According to PET-OMAD-S (machine-learned potential), tetragonal LaZnGe (P4/nmm, #129) has an elastic stiffness constant C44 of 24.65 GPa, a Poisson's ratio (Hill) of 0.293, a polycrystalline longitudinal sound velocity of 3.899 km s⁻¹, a shear sound speed (polycrystalline) of 2.111 km s⁻¹ and a Debye temperature derived from elastic moduli of 247.8 K.
At the PET-OMAD-S (machine-learned potential) level, Ba2ZnAl (R3m) (remark: without LO-TO splitting) shows a maximum zone-center phonon frequency (no LO-TO splitting) of 239 cm^-1.
At the MS2 level, rhombohedral LiCO3 (R-3c, #167) shows a DOS within ~0.2 eV of EF of 0.573 states/eV per atom.
According to hybrid DFT (HSE06), triclinic Ag2Cd2In2TeSe5 (P1, #1) (at the lattice parameters of Ag2Zn2In2TeSe5) (remark: doubtful: this method may have relaxed the cell to another structure than the given one) has a calculated min. direct gap of 0.875 eV.